Task: estimate the r2SCAN result for OPb<sub>2</sub>Sr<sub>6</sub> (Fm-3m).
Answer: net spin moment 0.0 μB/atom

Q: What does r2SCAN+rVV10 give for AsBO<sub>3</sub> (P-3)?
A: The density is 3.19 g/cm³, the E<sub>compound</sub> − E<sub>competing</sub> phases is 104 meV atom⁻¹ and the energy of cohesion is 5.42 eV atom⁻¹.